When the gas-phase dissociative ionization e⁻ + Mo(NtBu)Br2 → Mo(NtBu)Br⁺ + Br + 2 e⁻ is calculated with ωB97M-V//ωB97X-D3(BJ) (remark: not checked against measurements), the thermochemical threshold Eth(0 K) is 10.83 eV.

When the gas-phase ion-pair formation e⁻ + BiPh3 → BiPh2⁺ + Ph⁻ + e⁻ is calculated with PBE0-D3(BJ)//ωB97X-D3(BJ) (remark: not checked against measurements), the thermochemical threshold Eth(0 K) is 8.33 eV.

When the gas-phase dissociative ionization e⁻ + SiH3(iPr) → SiH3 + iPr⁺ + 2 e⁻ is calculated with r2SCAN-D4//ωB97X-D3(BJ) (remark: not checked against measurements), the thermochemical threshold Eth(0 K) is 10.47 eV.

When the electron-induced heterolytic cleavage CF₃OCHF₂ → CF₃OCF₂⁺ + H⁻ in the gas phase (parent molecule: difluoromethyl trifluoromethyl ether) is calculated with ωB97M-V//ωB97X-D3(BJ) (remark: not checked against measurements), the thermochemical threshold Eth(0 K) is 11.71 eV.